Simulation summary

Compound & Symmetry & Case & Method & Remark & Result \\
\hline
tetragonal CNTi4 & I-4m2 & +2% uniaxial strain along [100] & DFT-PBE & - & D(E) averaged from about 0.2 eV below to about 0.2 eV above E_F 0.550 states/eV per atom \\
rhombohedral Cu2MoSe6Sn & R3 & on the lattice of Cu2SnMoS6 & RPBE & - & D(E) averaged from about 0.2 eV below to about 0.2 eV above E_F 0.406 states/eV per atom \\
trigonal AuInNi2Sb & P3m1 & - & WC & - & D(E) averaged from about 0.2 eV below to about 0.2 eV above E_F 0.410 states/eV per atom \\
cubic CoCrCuPb & F-43m & - & DFT-PBE & doubtful & D(E) averaged from about 0.2 eV below to about 0.2 eV above E_F 1.254 states/eV per atom; avg. Fermi velocity v_F 2.205 10⁵ m/s; spin polarisation near the Fermi level 55.26 %; highest spin moment of any atom 2.998 μB \\